Simulation summary

With LDA, we obtain for In3GaSb4 (P-43m) (remark: doubtful) a vt (polycrystal) of 1.667 km s⁻¹ and a Debye temperature (elastic) of 175.3 K.
With LDA, we obtain for SrCa2AsBr3 (P4/mmm) a vt (polycrystal) of 2.507 km s⁻¹ and a Debye temperature (elastic) of 268.8 K.
Calculations on Na3SbSe2S2 (Fmm2) with GGA-PBE yield a vt (polycrystal) of 1.557 km s⁻¹ and a Debye temperature (elastic) of 175.0 K.
With EAM (force field), we obtain for FeCoPt6Ni4 (I4/mmm) a vt (polycrystal) of 1.860 km s⁻¹ and a Debye temperature (elastic) of 267.9 K.